Simulation summary

| Compound | System | Theory | Remark | Result |
|---|---|---|---|---|
| Cu (111), bare | TiI4 adsorbed on a full inhibitor layer of aniline (bound by aniline → C6H6N* + ½ H2; 5.4 per nm²), surface cell area 1.48 nm², p = 10 Pa | transition-state theory on rev-vdW-DF2//r2SCAN+rVV10 | not checked against measurements; with estimated vibrations | log10 θ_eq of the intact molecule at 400 °C, neglecting reactions -11.2 |
| bare W(110) | tris(tert-butoxy)(hydroxy)silane adsorbed on a full inhibitor layer of (dimethylamino)trimethylsilane (bound by SiMe3(NMe2) → SiC5H14N* + ½ H2; 2.0 per nm²), 1.48 nm² cell, gas at 10 Pa | transition-state theory on r2SCAN+rVV10 | not checked against measurements; with estimated vibrations | log10 θ_eq of the intact molecule at 250 °C, neglecting reactions -8.4 |